Simulation summary

Crystal	Symmetry	Method	ΔE$_f$ [eV atom⁻¹]
LiYSeTe	R3m	RPA@r²SCAN	-1.74
PtTa$_4$	I4/m, #87	OFR2	-0.28
Cu$_3$O	P6$_3$22, #182	vdW-DF-C09	-0.22
Ti$_3$S$_4$Te$_2$	P$\bar{3}$m1, #164	LDA	-1.22